Computed values

At the r²SCAN-D4/SMD//B3LYP-D4 level, HCl-induced Ta–N bond rupture in the oxidized tantalum nitride surface model TaO(OH)$_{2}$-NHTaO(OH)$_{2}$ under aqueous conditions (3 further explicit waters, etchant at 1 mol/L, its parts already together) (remark: this method missed its lab check; includes the metal's uptake of water; the metal may hold too few waters; forms with a further bridge, which can be much lower, were left out) shows a Gibbs free energy of the reactant complex relative to the separated reactants at 25 °C of -115.1 kJ mol⁻¹ and a Gibbs free energy of the product complex relative to the separated reactants at 25 °C of -179.3 kJ mol⁻¹.

At the ωB97M-V/SMD//B3LYP-D4 level, Si–N bond cleavage in the silicon oxynitride cluster model Si(OSiH$_{3}$)(NH$_{2}$)$_{2}$-NHSiH$_{3}$ by HF together with H$_{3}$O⁺ in aqueous solution (3 additional explicit water molecules, 1 M preassociated etchant, associative pathway) (remark: this method missed its lab check) shows a Gibbs free energy of the reactant complex relative to the separated reactants at 25 °C of -20.1 kJ mol⁻¹, a Gibbs free energy difference ΔG at 25 °C of transition state 1 (Si-F formation accompanied by H transfer) with respect to the sum of the isolated reactants of -4.2 kJ mol⁻¹, a Gibbs free energy of the first intermediate (adduct) relative to the separated reactants at 25 °C of -43.3 kJ mol⁻¹, a ΔG(separated reactants → adduct Int2) at 25 °C of -92.5 kJ mol⁻¹, a Gibbs energy ΔG of transition state 3 (silicon–oxygen bond formation) at 25 °C with respect to the reactants at infinite separation of -72.5 kJ mol⁻¹ and an Int3 adduct free energy vs. free reactants (25 °C) of -91.4 kJ mol⁻¹.

According to ωB97M-V/SMD//B3LYP-D4, the aqueous cleavage of the Sn-O bond of Sn(OH)3-OIn(OH)2(H2O) (a cluster model of an oxide of In, Ga, Zn or Sn, such as IGZO or ITO) by water (3 further explicit waters, in pure water, hydrolysis) (remark: this method missed its lab check; includes the metal's uptake of water; the metal may hold too few waters; forms with a further bridge, which can be much lower, were left out) has a Gibbs free energy of the reactant complex relative to the separated reactants at 25 °C of -95.3 kJ mol⁻¹, a G(TS) − ΣG(isolated reactants) for Sn–O bond cleavage at 25 °C of -44.0 kJ mol⁻¹ and a Gibbs free energy of the product complex relative to the separated reactants at 25 °C of -48.5 kJ mol⁻¹.

According to ωB97M-V/SMD//B3LYP-D4, the aqueous cleavage of the Si-N bond of Si(OH)-NH at a corner of the cage Si4(NH)6, whose other corners bear H (a cluster model of silicon nitride) by acid hydrolysis with H3O⁺ (with 3 extra explicit water molecules and 1 M etchant, via an associative route) (remark: this method missed its lab check) has a Gibbs free energy of the reactant complex relative to the separated reactants at 25 °C of -16.8 kJ mol⁻¹, a Gibbs free energy of the first transition state (Si-O bond formation) relative to the separated reactants at 25 °C of 2.3 kJ mol⁻¹, a Gibbs free energy change for forming the intermediate adduct from the separated reactants at 25 °C of -11.3 kJ mol⁻¹ and a Gibbs free energy of the product complex relative to the separated reactants at 25 °C of -120.4 kJ mol⁻¹.